Simulation summary

With PBEsol, we obtain for monoclinic YGaAlN3 (space group Cc) a static k value of 13.2. With PBE, we obtain for orthorhombic Al3PN2 (space group Cmc21) a static k value of 12.1. With PBE, we obtain for cubic LiI (space group Fm-3m) a static k value of 21.3. As measured, it has a static permittivity of 16.85. With PBEsol, we obtain for Mg6SeS5 (space group P31m) a static k value of 6.9. Calculations on rhombohedral In3GaC6N12 (space group R3) with PBEsol yield a static k value of 10.3. With PBE, we obtain for monoclinic InGaAl2O6 (space group Cm) a static k value of 10.3. Calculations on orthorhombic Mg4AsBrCl4 (space group Amm2) with PBEsol yield a static k value of 17.8. With PBE, we obtain for cubic Ba2TiSnO6 (space group Fm-3m) a static k value of 36.4. With PBEsol, we obtain for zircon-type ScAsO4 a static k value of 13.2. With PBE, we obtain for trigonal HfTi2Si3C6 (space group P31m) (remark: doubtful) a static k value of 20.9. Calculations on rhombohedral ScLa2AlO6 (space group R-3) with LDA yield a static k value of 31.2. Calculations on orthorhombic CaCl2 (space group Pnnm) with PBEsol (remark: doubtful: the cells may differ in a second way, such as a distortion that only some of them made, so their differences needn't come from the stated change) yield a static k value of 7.1. As measured, CaCl2 (Pnnm) has a static permittivity of 10.5 (deformed rutile). Calculations on CdAlGaSe4 (space group I-4) with PBEsol yield a static k value of 10.2. With PBEsol, we obtain for orthorhombic Al6As4BiSb (space group C222) (remark: doubtful) a static k value of 13.3. With PBE, we obtain for SiGe5N8 (space group Pm) a static k value of 9.9. With PBE, we obtain for Li4Zn3CdP4 (space group P-43m) (remark: doubtful) a static k value of 17.3.